{"formula": "GeSi₆C", "sg": "P3m1", "xc": "AM05", "remark": "doubtful: it includes the strain energy of another functional's geometry", "E_f [eV atom⁻¹]": 0.29}
{"formula": "ordered Sc₀.₅Ga₀.₅N", "sg": "P4/nmm", "xc": "RPA@r²SCAN", "E_f [eV atom⁻¹]": -1.10}
{"formula": "ordered Ge₀.₅Sn₀.₅SSe", "sg": "Pm", "xc": "BEEF-vdW", "E_f [eV atom⁻¹]": -0.24}
{"formula": "Mg₂ZnSi", "sg": "Amm2", "xc": "r²SCAN-L", "E_f [eV atom⁻¹]": -0.05}
{"formula": "Ba₃HfZrSnO₉", "sg": "P3m1", "xc": "BLYP", "E_f [eV atom⁻¹]": -3.14}
{"formula": "AuSbSe₂", "sg": "R-3m", "xc": "DFT-PBEsol", "E_f [eV atom⁻¹]": -0.01}
{"formula": "As₅P₃", "sg": "P3m1", "xc": "rVV10", "E_f [eV atom⁻¹]": 0.06}
{"formula": "ordered Mg₀.₂₅Zn₀.₇₅GeO₃", "sg": "C2", "xc": "DFT (LDA)", "remark": "doubtful: it includes the strain energy of another functional's geometry", "E_f [eV atom⁻¹]": -1.98}
{"formula": "SnSi₆C", "sg": "Pm", "xc": "DFT-r2SCAN", "E_f [eV atom⁻¹]": 0.25}
{"formula": "Mg5SSe4", "sg": "R3m", "xc": "DFT-HSE06", "remark": "doubtful: it includes the strain energy of another functional's geometry", "E_f [eV atom⁻¹]": -1.44}
{"formula": "Na₄Br₃F", "sg": "Pm-3m", "xc": "MS2", "remark": "doubtful: it includes the strain energy of another functional's geometry", "E_f [eV atom⁻¹]": -1.83}
{"formula": "BaMg₃Te₄", "sg": "P6₃/mmc", "xc": "DFT (LDA)", "E_f [eV atom⁻¹]": -1.03}
{"formula": "Ag₂SiTe₃", "sg": "Imm2", "xc": "mBEEF", "remark": "doubtful: it includes the strain energy of another functional's geometry", "E_f [eV atom⁻¹]": -0.13}
{"formula": "Ba₂Pd₃Ga", "sg": "Pmm2", "xc": "MACE-MPA-0 (machine-learned potential)", "E_f [eV atom⁻¹]": -0.58}
{"formula": "K₃Ag₃As₂", "sg": "R-3m", "xc": "DFT-r2SCAN", "E_f [eV atom⁻¹]": -0.45}
{"formula": "CaAg4P2", "sg": "R-3m", "xc": "DFT-HSE06", "E_f [eV atom⁻¹]": -0.30}
{"formula": "Nb₄InC₂Se", "sg": "P-6m2", "xc": "DFT (LDA)", "remark": "doubtful: it includes the strain energy of another functional's geometry", "E_f [eV atom⁻¹]": -0.65}
{"formula": "BaZn2SiGe", "sg": "Imm2", "xc": "MS2", "E_f [eV atom⁻¹]": -0.24}
{"formula": "Y₄NO₃", "sg": "Pm-3m", "xc": "AM05", "E_f [eV atom⁻¹]": -2.77}
{"formula": "PtCoSi₂", "sg": "P2₁", "xc": "rSCAN", "remark": "doubtful: it includes the strain energy of another functional's geometry", "E_f [eV atom⁻¹]": -0.34}
{"formula": "YNiGe", "sg": "P6₃/mmc", "xc": "DFT-r2SCAN", "remark": "doubtful: it relaxed to a cell whose proportions differ from the given one's by over 8%", "E_f [eV atom⁻¹]": -0.81}
{"formula": "Au₂CdSiTe₄", "sg": "I-4", "xc": "DFT-r2SCAN", "E_f [eV atom⁻¹]": -0.15}
{"formula": "Zr₃SSe₅", "sg": "P31m", "xc": "DFT (LDA)", "remark": "doubtful: it includes the strain energy of another functional's geometry", "E_f [eV atom⁻¹]": -1.39}
{"formula": "CuRh4Ti5", "sg": "P4/mmm", "xc": "DFT-PBEsol", "E_f [eV atom⁻¹]": -0.61}